First-principles data

A two-dimensional structure of P1 Si1 was studied in DFT (PBEsol), where its ⟨dNN⟩ equals 2.268 Å, its z_max − z_min of the atomic positions equals 4.751 Å, its cell parameter a equals 3.509 Å, its length of lattice vector b equals 20.34 Å and its ⟨d⟩ from the Si site to its 4 NNs equals 2.292 Å.
Within r²SCAN+D3(BJ), Mo1 S8 Ta1 W2 in P3m1 is found to have a heat of formation of -1.06 eV atom⁻¹.
Al5 Ga1 N6 in P-6m2 was studied in DFT (LDA), where its computed energy band gap equals 2.63 eV.
Within DFT (PBEsol), Bi2 Y1 in Cmce is found to have a heat of formation of -0.62 eV atom⁻¹.
Within MACE-MPA-0 (machine-learned potential), In2BP2As in I-4m2 (remark: without LO-TO splitting) is found to have a top zone-centre optical mode of 444 cm-1.
TiNiSi2 in Pmn21 was studied in DFT (PBEsol), where its average DOS within approximately ±0.2 eV of the Fermi level equals 0.381 states/eV per atom.
Within optB88-vdW, Al3 In1 O8 Zn2 in Cm is found to have a conduction-band effective mass of 0.29 m0.
Within DFT (PBE), alpha-quartz SiO2 is found to have a ΔE (vs. Fddd phase) of -7.55 meV/atom.
SiGeN2O in P21 (-1% biaxial strain in the (100) plane) was studied in DFT (PBEsol), where its conduction-band effective mass equals 0.42 m0.
Within Stillinger-Weber (force field), Hg2ZnTe3 in Imm2 (+1.5% biaxial strain in the (010) plane) is found to have a strain energy of 3.094 meV/atom and a half-trace of the in-plane stress tensor (compression negative) of 1.031 GPa.
Within DFT (PBEsol), Al3 As1 P2 in Imm2 (remark: doubtful) is found to have a conduction-band effective mass of 0.31 m0.
Within DFT (r2SCAN), half-Heusler HfNiSn in F-43m is found to have a hole eff. mass (directional harmonic avg.) of 0.506 m0.